crystal & system & functional & remark & log10 of the uptake rate on Ru(0001) over that on SiOCH (150 °C) \\
\hline
clean Ru(0001) vs. methylated amorphous SiO$_2$ as a proxy for SiOCH, with Si-CH$_3$ and OH densities of 2.8 and 1.4 nm⁻² & initial uptake of tricarbonyl(trimethylenemethane)ruthenium after the inhibitor aniline (100 Pa; a layer with a one-molecule gap in each cell wherever it stays), precursor supplied at 10 Pa & transition-state theory on r2SCAN+rVV10 (no better than guessing on published processes) & this method missed its lab check on sticking probabilities; first steps on ideal surfaces, not a film's selectivity; one patch of a glass that a learned potential made; the slab may have a lower form; this approach missed its lab check on selectivity; uptake on Ru(0001) may be too high; uptake on SiOCH is rough & 11.0 \\